DFT results

Crystal, Symmetry, Case, Theory, Remark, Highest-frequency Γ mode without LO–TO splitting [cm-1]
HfZr3Pd2, P4mm, at 4 GPa, GGA-PBEsol, without LO-TO splitting, 234